First-principles data

When the recoil ejection of HfCl from the surface of rearranged form of bare monoclinic HfO2(001), then modified (added HCl: 2.8 per nm²) (center-of-mass impulse on HfCl along the outward normal, with its Hf atom 2.05 Å below the highest atom and 5 Hf-O bonds to the substrate, cell area 1.06 nm², T = 0 K) is calculated with r2SCAN molecular dynamics (remark: not checked against measurements), the est. post-escape outward K.E. of HfClO(OH) (recoil energy 17.85 eV) is 1.14 eV, the est. post-escape outward K.E. of HfClO(OH) (recoil energy 19.03 eV) is 4.01 eV, the est. post-escape outward K.E. of HfClO(OH) (recoil energy 21.62 eV) is 8.03 eV and the est. post-escape outward K.E. of HfClO(OH) (recoil energy 27.91 eV) is 15.06 eV.